Simulation summary

shorted thin-film capacitor of wurtzite-structured AlN(0001) with Ni-terminated NiSi2(001) as top and bottom electrodes, 8 cation planes thick, fluorite-type NiSi2 strained to fit the film, abrupt single-domain model, polarized from bottom to top, with one N vacancy in the outermost layer at the top interface, one per 75 Å², neutral cell; r2SCAN+rVV10 (remark: not checked against measurements; an electrode reconstructed); distance from the vacancy to the nearest Ni atom after relaxation: 2.05 Å; distance from the vacancy to the nearest Al atom after relaxation: 1.95 Å